- monoclinic Ga7 Hg4 In1 O16 (space group C2/m): HSE06 theoretical band gap with spin-orbit coupling 2.06 eV